a shorted capacitor of polar (Pca21) ZrO2 (001) between Mo(110) electrodes, 8 cation planes thick, bcc Mo strained to fit the film, abrupt single-domain model, polarization counted from cubic fluorite, with 1 O added for each outermost cation at its top interface, polarized away from the top interface
functional: r2SCAN+rVV10
remark: not checked against measurements; an energy is sensitive to the k-mesh; includes any change in the interface's reconstruction
formation energy of the O-rich interface from the stoichiometric one, referenced to O2 at 0 K without correction: -4.02 eV per O added

short-circuited TiN(111)/ZrO2(001)/TiN(111) capacitor with a polar Pca2_1 film and Ti-terminated electrodes, 8 cation planes thick, rock-salt TiN strained to fit the film, abrupt single-domain model, polarization counted from cubic fluorite, with 1/2 O added for each outermost cation at its top interface, polarized toward the top interface
functional: PBEsol with a finer k-mesh on r2SCAN+rVV10 geometries
remark: not checked against measurements; includes any change in the interface's reconstruction
formation energy of the O-rich interface from the stoichiometric one, referenced to O2 at 0 K without correction: -5.46 eV per O added